| crystal | space group | case | functional | remark | calculated bandgap [eV] | experiment |
|---|---|---|---|---|---|---|
| ZnGaAlO₄ (zinc gallium aluminum oxide) | No. 74 | - | HSE06@PBE | - | 5.02 | - |
| Ta₂Ge (tantalum germanide) | No. 164 | - | WC | - | 0.00 | Ta2Ge (phase not stated): band gap = 0 eV (a metal, no gap) |
| WSe₃ (tungsten selenide) | No. 129 | - | AM05 | doubtful: it relaxed to a cell whose proportions differ from the given one's by over 8% | 0.00 | - |
| wurtzite SiC | - | +1% biaxial strain parallel to (0001), zero out-of-plane strain | GW (G0W0 from LDA) | - | 3.30 | unstrained SiC (2H, P63mc): band gap = 3.3 eV (indirect) |
| YAl₂N₃ (yttrium aluminum nitride) | No. 164 | - | HSE03 | - | 1.45 | - |
| TaTi₂N₃ (tantalum titanium nitride) | No. 155 | - | DFT (PBEsol) | - | 0.00 | - |
| TiO₂ (titanium oxide) | No. 152 | - | GFN1-xTB (tight binding) | - | 3.13 | TiO2 (phase not stated): band gap = 3.2 eV (bulk) |
| ScGaAlN3 | I4mm | -3% uniaxial strain along [110] | DFT (PBE) | - | 0.78 | - |
| In₂NAs | No. 160 | - | PW91 | - | 0.00 | - |
| Na3As-type Na₃Sb | - | (0001) biaxial strain, ε = +0.75% | DFT (PBEsol) | - | 0.42 | unstrained Na3Sb (α, P63/mmc): band gap = 1.1 eV |
| PbHfTa₂Se₈ (lead hafnium tantalum selenide) | No. 8 | - | HSE06 hybrid DFT | - | 0.67 | - |
| SiGe | No. 156 | - | DFT (PBE) | - | 0.41 | Si0.5Ge0.5 (alloy, amorphous): optical gap = 1.43 eV (film, hydrogenated a-Si,Ge:H, about 50 at.% Ge, magnetron sputtered, Tauc plot) |